First-principles data

## LiNbO3-type manganese(II) titanate
r²SCAN+U results
modulus of elasticity in shear: 76 GPa
elastic modulus (E): 198 GPa

## KSnTe2 [I4/mcm, #140]
r²SCAN+rVV10 results
modulus of elasticity in shear: 8 GPa
elastic modulus (E): 22 GPa

## kotulskite (PdTe) [P63/mmc]
DFT (LDA) results
modulus of elasticity in shear: 26 GPa
elastic modulus (E): 72 GPa

## Mn2Fe3W(PO4)6 [R3]
r²SCAN+U results
modulus of elasticity in shear: 56 GPa
elastic modulus (E): 148 GPa

## BiMg2O4 [P2221]
DFT-r2SCAN results
modulus of elasticity in shear: 58 GPa
elastic modulus (E): 150 GPa

## Hg24Zn7RhSe32 [I-42m, #121]
r²SCAN+rVV10 results
modulus of elasticity in shear: 15 GPa
elastic modulus (E): 42 GPa

## MgHfO3 (magnesium hafnate) [R-3, #148]
r²SCAN+rVV10 results
modulus of elasticity in shear: 84 GPa
elastic modulus (E): 214 GPa

## HfTiRe [Imma, #74]
DFT-r2SCAN results
modulus of elasticity in shear: 58 GPa
elastic modulus (E): 156 GPa

## La16Al13 [P-62m]
DFT-r2SCAN results
modulus of elasticity in shear: 28 GPa
elastic modulus (E): 69 GPa

## LaNi5In [P63/mmc, #194]
DFT-r2SCAN results
modulus of elasticity in shear: 49 GPa
elastic modulus (E): 130 GPa

## Lu3HgSn6 [Cmmm, #65]
r²SCAN+rVV10 results
modulus of elasticity in shear: 39 GPa
elastic modulus (E): 99 GPa

## HgBeSe2 [I-42d, #122]
DFT-r2SCAN results
modulus of elasticity in shear: 29 GPa
elastic modulus (E): 76 GPa

## Hg3Te2S [Imm2, #44]
r²SCAN+rVV10 results
modulus of elasticity in shear: 13 GPa
elastic modulus (E): 36 GPa

## MoRu4Al3 [Im-3m, #229]
DFT-r2SCAN results
modulus of elasticity in shear: 115 GPa
elastic modulus (E): 299 GPa

## clinopyroxene CaCoGe2O6
r²SCAN+U results
modulus of elasticity in shear: 51 GPa
elastic modulus (E): 133 GPa

## Sr2Hf3S8 [C2/m, #12]
DFT-r2SCAN results
modulus of elasticity in shear: 22 GPa
elastic modulus (E): 58 GPa

## TaWN [P4/nmm, #129]
DFT-r2SCAN results
modulus of elasticity in shear: 191 GPa
elastic modulus (E): 484 GPa

## AgMnF4 [P21/c, #14]
r²SCAN+U results
modulus of elasticity in shear: 22 GPa
elastic modulus (E): 59 GPa

## Fe3Sn [P63/mmc, #194]
DFT-PBEsol results
modulus of elasticity in shear: 64 GPa
elastic modulus (E): 166 GPa

## TmPt7 [Fm-3m, #225]
DFT-r2SCAN results
modulus of elasticity in shear: 64 GPa
elastic modulus (E): 175 GPa

## MnPd4 [I4/m, #87]
DFT-r2SCAN results
modulus of elasticity in shear: 54 GPa
elastic modulus (E): 146 GPa

## CdGaON [Pca21, #29]
r²SCAN+rVV10 results
modulus of elasticity in shear: 52 GPa
elastic modulus (E): 140 GPa

## Ba11Bi10 [Immm, #71]
r²SCAN+rVV10 results
modulus of elasticity in shear: 17 GPa
elastic modulus (E): 43 GPa

## BaBiAs2 [C2/m]
r²SCAN+rVV10 results
modulus of elasticity in shear: 22 GPa
elastic modulus (E): 56 GPa